Calculations on Sr2Rh2GeSi [P4mm] with r2SCAN meta-GGA yield a density of states within about 0.4 eV of the Fermi level of 0.486 states/eV per atom.
With r2SCAN+SOC, we obtain for Ga substituting for Sn (Ga_Sn) in tin germanide SnGe4 [I4_1/a] (1 in every 6 substituted) a density of states within about 0.4 eV of the Fermi level of 0.137 states/eV per atom.
With HISS, we obtain for the indium telluride In3Te4 [R-3m] a density of states within about 0.4 eV of the Fermi level of 0.184 states/eV per atom.
With DFT (PBEsol), we obtain for a neutral Ag-on-Ga antisite (Ag_Ga) (site 2 of 3) in intermetallic Mg2AgGa8 [P4/mmm] (supercell of 33 atoms) a density of states within about 0.4 eV of the Fermi level of 0.357 states/eV per atom.